First-principles data

Calculations on TlKS3 [#36] with mTASK yield a calculated energy gap of 2.10 eV.
Calculations on InSn2Au [#139] (at the lattice parameters of AuAg2In) with PBEsol yield a density of states within about 0.2 eV of the Fermi energy of 0.367 states/eV per atom, a Drude plasma energy ħω_p averaged over directions of 10.61 eV, a free-carrier plasma energy in the ab plane of 10.41 eV, a free-carrier plasma energy in the c direction of 10.99 eV, a directionally averaged resistivity–mean free path product of 6.520 10⁻¹⁶ Ω m² and a bulk resistivity × MFP, basal plane of 6.867 10⁻¹⁶ Ω m².
Calculations on SeOF2 [#11] (pressurized to 4 GPa) with HSE06+BSE yield a binding energy E_b of the lowest-energy direct exciton of 2.498 eV, an optical gap (lowest bright exciton) of 3.022 eV and a n(589 nm) with excitonic effects of 1.800.
With r2SCAN, we obtain for Al2PBi [#122] (remark: without LO-TO splitting) a highest-frequency Γ mode without LO–TO splitting of 415 cm⁻¹.
With r2SCAN, we obtain for Ba2NbSnO6 [P4/mmm] a ΔH_f of -2.76 eV per atom.
With HSE06, we obtain for A15 GaNb3 a ΔH_f of -0.25 eV per atom.
With DD-RSH-CAM, we obtain for Rb2MgSiSe4 [I-42m] a calculated direct band gap of 4.649 eV.
With CHGNet 0.3.0 (machine-learned potential), we obtain for TiFeF6 [#2] (remark: not the ground state) a largest normal-mode wavenumber at the simulation cell's Brillouin-zone center of 630.1 cm⁻¹.
Calculations on SnInAg2Sb2 [#160] (uniaxial strain ε = -1.5% along [0001]) with PET-OMat-S (machine-learned potential) (remark: without LO-TO splitting) yield a highest-frequency Γ mode without LO–TO splitting of 122 cm⁻¹.
With EAM (force field), we obtain for Ni2Mo3Ta [#42] (remark: without LO-TO splitting) a highest-frequency Γ mode without LO–TO splitting of 334 cm⁻¹.
Calculations on InSiCN [#156] with PET-OMat-S (machine-learned potential) (remark: without LO-TO splitting) yield a highest-frequency Γ mode without LO–TO splitting of 796 cm⁻¹.
With HSE06, we obtain for GaAlBi2O6 [#8] a ΔH_f of -1.80 eV per atom.
With r2SCAN, we obtain for CsInBr2 [C2/c] a V/N of 42.3 Å³/atom.
Calculations on RhBaPO6 [#149] with HISS yield a hole effective mass (harmonic mean over directions) of 1.387 m_e and a maximum atom-resolved spin moment of 1.086 μB.
Calculations on Be4TeSe3 [#38] with r2SCAN+D3(BJ) yield an average high-frequency dielectric constant of 5.734 and a zero-frequency electronic refractive index (directional average) of 2.395.
With MACE-MPA-0 (machine-learned potential), we obtain for SnVO4 [#109] (remark: doubtful: the cell and its end members may not have kept one structure) an excess enthalpy over a mechanical mixture of P42/mnm SnO2 and P42/mnm VO2 of 23.92 meV per atom.
With r2SCAN, we obtain for PbCa3S4 [#123] (pressurized to 6 GPa) a lattice parameter a of 3.975 Å, a c of 11.24 Å, a theoretical density of 4.261 g/cc, an avg. NN distance r_NN of 2.774 Å, a minimum first-shell distance around Pb of 2.811 Å and a longest Pb–X distance (X = first-shell neighbor) of 2.880 Å.
With HSE06, we obtain for wolframite-type TaScO4 (uniaxial strain ε = -3% along [010]) a calculated energy gap of 5.77 eV.
Calculations on Ga4InAs5 [I-4m2] with PET-OMAD-S (machine-learned potential) yield a stiffness matrix element C44 of 43.57 GPa, a Voigt-Reuss-Hill Poisson ratio ν_VRH of 0.270, an empirically predicted hardness H_V of 4.995 GPa, a longitudinal sound speed in the polycrystalline material of 4.421 km/s, a transverse wave speed c_T in a polycrystalline solid of 2.483 km/s and a θ_D from the mean sound velocity of 286.1 K.
With PBEsol, we obtain for IrCuGeS4 [#74] (remark: doubtful) an ε_s of 16.2.
With rVV10, we obtain for Ga2In2SSe3 [#160] a ΔH_f of -0.52 eV per atom.
With PBEsol+DMFT, we obtain for WTiS2Te2 [#156] a largest lasting magnetic moment of any d shell in the paramagnetic regime of 0.133 μB, a largest instantaneous d-shell magnetic moment of 1.533 μB and a quasiparticle mass enhancement factor m*/m_b of 1.122.
With TM, we obtain for AgLi [#227] a density of states within about 0.2 eV of the Fermi energy of 0.345 states/eV per atom.
Calculations on RhNaSe2 [#160] with PBEsol yield an electron band mass of 0.25 m_e.